Simulation summary

[ωB97M-V//ωB97X-D3(BJ)] gaseous Ni(vtms)(CO)3, name: tricarbonyl(vinyltrimethylsilane)nickel: C 2p share of the extra electron's orbital in the rearranged anion = 78 %, O 2p share of the extra electron's orbital in the rearranged anion = 7 %, share of the extra electron's orbital in the rearranged anion that lies outside the free atoms' occupied shells = 6 %, root-mean-square radius of the extra electron's orbital in the rearranged anion = 2.4 Å